DFT results

| Compound | Space group | Functional | Enthalpy of formation [eV atom⁻¹] |
|---|---|---|---|
| monoclinic PtPd3Si3Ge | Cc | PET-OMat-S (machine-learned potential) | -0.5 |